Computed values

Task: estimate the HSEsol result for triclinic RbCu15ZnBe7Ge8Te32 [P1].
Answer: density 5.86 g/cm³

Q: What does r2SCAN give for α-Pb3V2O8?
A: The shear modulus is 22 GPa and the Young's modulus E is 56 GPa.

Task: estimate the PBEsol result for tetragonal Ca5Ir2ICl [I4/mcm].
Answer: shear modulus 11 GPa and Young's modulus E 30 GPa

Task: estimate the r2SCAN result for rhombohedral ScHf2TiC4 [R-3m].
Answer: density 8.64 g/cm³, decomposition energy ΔEd (compound minus competing phases) 86 meV atom⁻¹, cohesive energy (E_coh) 7.34 eV/atom and Fermi-level density of states 0.27 per eV per atom

Task: estimate the r2SCAN result for orthorhombic SrCoAl4 [Cmcm].
Answer: formation energy per atom -0.23 eV/atom

Task: estimate the r2SCAN+rVV10 result for RaTe [Pm-3m].
Answer: average volume per atom 40.0 Å^3/atom

Task: estimate the r2SCAN result for triclinic KMo3O6 [P-1].
Answer: average volume per atom 14.4 Å^3/atom

Q: What does r2SCAN+rVV10 give for Be2TeSe [Pmc21]?
A: The net spin moment is 0.00 μ_B/atom.

Task: estimate the r2SCAN result for rhombohedral Zn3TeO6 [R-3].
Answer: density 6.22 g/cm³, decomposition energy ΔEd (compound minus competing phases) 30 meV atom⁻¹ and cohesive energy (E_coh) 3.82 eV/atom

Q: What does PBEsol give for hexagonal Zr9N10(0001) [P63/mmc]?
A: The workfunction is 5.92 eV.

Task: estimate the r2SCAN result for rhombohedral Ni5Pt3 [R-3m].
Answer: average volume per atom 12.6 Å^3/atom

Task: estimate the r2SCAN result for orthorhombic ThRh2As(201) [Pnma].
Answer: r2SCAN molecular adsorption energy of CH4 -0.23 eV

Task: estimate the r2SCAN+rVV10 result for tetragonal SrLaTe2 [P4/mmm].
Answer: B0 49 GPa

Task: estimate the r2SCAN+rVV10 result for rhombohedral Co8TaSe18 [R-3m].
Answer: average volume per atom 18.6 Å^3/atom

Task: estimate the PBEsol result for orthorhombic K2Pt8Ge(151) [Amm2].
Answer: E_surf 1.18 J/m2

Task: estimate the r2SCAN result for orthorhombic PbZr2O6 [Pbca].
Answer: calculated VBM–CBM gap 1.40 eV

Task: estimate the r2SCAN result for orthorhombic Ce2AsO2 [Pnma] (remark: the magnetic order is undecided).
Answer: site magnetic moment (max.) 0.69 Bohr magnetons, μ_0M_s 0.13 T, absolute value of the spin polarization at EF 100 % and energy gain of the FM state over the most stable alternative spin configuration 3 meV per magnetic atom

Task: estimate the r2SCAN+rVV10 result for monoclinic CsY16Ni14Bi14Te4 [Pm].
Answer: formation energy per atom -0.86 eV/atom

Task: estimate the r2SCAN result for rocksalt ScAs [Fm-3m].
Answer: formation energy per atom -1.59 eV/atom
As measured, it has a formation enthalpy of -272.7 kJ/mol (NaCl type, 298 K).

Q: What does r2SCAN give for orthorhombic CaFe2AsN [Cmcm]?
A: The formation energy per atom is -0.68 eV/atom.

Task: estimate the the Bethe-Salpeter equation (on r2SCAN's bands) result for triclinic Ba2Mo2O4(OH)F7 [P1] (gap: G0W0).
Answer: Eb^BSE (lowest singlet exciton) 3.021 eV, splitting between the lowest singlet and the first non-dark singlet 943 meV and exciton singlet–triplet splitting 267.5 meV

Task: estimate the HSE06+D3 result for PtOsP8F24 [R3m].
Answer: average volume per atom 16.0 Å^3/atom

Task: estimate the r2SCAN result for rhombohedral ScMoSi62 [R3m].
Answer: average volume per atom 20.0 Å^3/atom

Q: What does GW (G₀W₀@r2SCAN) give for triclinic Li2Mo3S4 [P1] (start: r²SCAN)?
A: The calculated VBM–CBM gap is 2.03 eV.